Calculated properties

compound; symmetry; case; theory; remark; result
product-side complex in the gas-phase protolytic ligand exchange PtF6 + CH3OH → Pt(CH3O)F5 + HF; -; triplet; ωB97M-V//ωB97X-D3(BJ); "not checked against measurements; strong spin-orbit coupling is left out"; enthalpy at 298 K relative to the separated reactants -190.8 kJ/mol
gas-phase dissociative electron attachment e⁻ + AsH(NEtMe)2 → AsH(NEtMe)⁻ + NEtMe; -; -; r2SCAN-D4//ωB97X-D3(BJ); not checked against measurements; thermochemical threshold energy at 0 K 1.13 eV
the reaction CH2CH2N(CH2)CH2* → CH2CHN(CH2)CH2* + H* on Al-terminated Ni2Al3(10-11); -; -; harmonic transition-state theory on optB88-vdW//rev-vdW-DF2; the same calculation in rev-vdW-DF2 missed its lab check on barriers; "log10 of the forward rate constant in s⁻¹ (200 °C) 3.7; log10 of the forward rate constant in s⁻¹ (300 °C) 5.4; log10 of the forward rate constant in s⁻¹ (400 °C) 6.6; log10 of the backward rate constant in s⁻¹ (300 °C, per site at unit coverages) 4.7"
HfO2; Pca21; C on O's site next to N on O's site, charge 0, spin 1/2, on the O site with 4 Hf at a mean 2.18 Å and the O site with 4 Hf at a mean 2.18 Å, about C1 symmetry, nucleus: Hf with 6 O at 2.02 to 2.22 Å and 1 N at 2.41 Å, 3.62 Å from the atom with the most spin; PBEsol on HSE06 geometries; "the electron may be partly the host's own; the isotropic part lacks core polarization"; "isotropic ¹⁷⁷Hf hyperfine coupling a 37.2 MHz; axial ¹⁷⁷Hf hyperfine coupling b (A∥ = a + 2b) 2.23 MHz"
clean Ta(110); -; ordered monolayer of the phosphonic acid C2H7O3P (R-PO(OH)2 → RPO3H* + ½ H2, R = ethyl), 4.35 molecules per nm², 1 per cell; rev-vdW-DF2; not checked against measurements; "reaction energy per molecule (from the uncoated surface and the gas, negative if favourable) -3.14 eV; reaction energy per area (from the uncoated surface and the gas, negative if favourable) -13.7 eV/nm²; work function of the uncoated surface 5.01 eV"
bimolecular gas-phase exchange Al(CH3)2Cl + SiH(CH3)3 → AlH(CH3)2 + SiCl(CH3)3; -; -; ωB97M-V//ωB97X-D3(BJ); not checked against measurements; activation enthalpy at 298 K (from separated reactants, singlet path) 64.8 kJ/mol
Zr(OH)3-OZr(OH)3 + H2C2O4 Zr-O bond-cleavage step in water, on a cluster model of ZrO2; -; 3 further explicit waters, etchant at 1 mol/L, a path on which the metal first binds the new group; r2SCAN-D4/SMD//B3LYP-D4; "this method missed its lab check; in ωB97M-V/SMD it lies below a neighboring minimum, so is no barrier from that side; includes the metal's uptake of water; the metal may hold too few waters; forms with a further bridge, which can be much lower, were left out"; Gibbs energy of the first transition state relative to the separated reactants (Zr-O forms, 25 °C) -91.1 kJ/mol
amorphous SiO2 surface with 1.4 free OH/nm²; -; etch step (*O)3Si(OH) + HF(g) + NH3(g) → (*O)3SiF + H2O(g) + NH3(g) (HF replacing OH, with NH3 as the proton's relay), at the Si that starts bonded to O at 1.62, O at 1.64, O at 1.64 and O at 1.66 Å, whose 1.62 Å bond breaks, 1.45 nm² cell; HSE06-D3(BJ)//r2SCAN+rVV10 with a ωB97M-V cluster correction; "not checked against measurements; one patch of a glass that a learned potential made; one site of one small amorphous model; the surface is metastable, as it has a lower form"; co-adsorption energy of both molecules before reaction (negative if bound) -2.00 eV
[Ba(C3H2O4)(OH)(H2O)5]⁻(aq); -; "dodecahedral, singlet, ligand bound by 2 carboxyl O; ligand, in any protonation state: malonate"; B3LYP-D4/C-PCM with 12 explicit outer waters; a species may have a lower form; "mean bond length from Ba to the ligand's carboxyl O 2.877 Å; mean bond length from Ba to hydroxide 2.711 Å; mean bond length from Ba to water 2.870 Å; number of hydrogen bonds donated to the outer waters 7; number of hydrogen bonds accepted from the outer waters 10"
In-Ga-Zn oxide (amorphous, 3:2:1 metal atomic ratio); -; "O atom (bonded to 4 In; 3.77 Å from the defect) at interstitial H (charge +1; as a hydroxyl; nearest metals Ga at 2.2 Å, Ga at 2.4 Å, Zn at 2.5 Å, In at 3.0 Å and In at 3.0 Å)"; DFT (r2SCAN); "not checked against measurements; a learned potential made the glass; without the cell's charged background, about 0.2 eV higher per unit of positive charge; with the core hole its sign may differ"; "initial-state O 1s binding-energy shift (relative to its element's mean in the defect-free film) 0.72 eV; initial-state O 1s binding-energy shift (relative to the same atom without the defect) 0.25 eV"
CH3C adsorbed on Rh(100); -; 1.16 nm² cell; optB88-vdW//rev-vdW-DF2; -; mean formation energy per adsorbate (10.3 per nm², against CH4(g) and H2(g)) 1.52 eV
zinc-blende gallium monoarsenide; -; Sn–vacancy defect pair (Sn(Ga)–V(As)), charge +1, spin 1/2, about Cs symmetry, nucleus: Sn with 3 As at 2.71 to 2.73 Å, part of the defect, 3.32 Å from the atom with the most spin; hybrid DFT (HSE06); this charge is never the stable one; "net spin on the atom (in its Voronoi cell) 0.088 electrons; net s spin on the atom (in its PAW sphere) 0.053 electrons; net p spin on the atom (in its PAW sphere) 0.008 electrons; net d spin on the atom (in its PAW sphere) 0.006 electrons"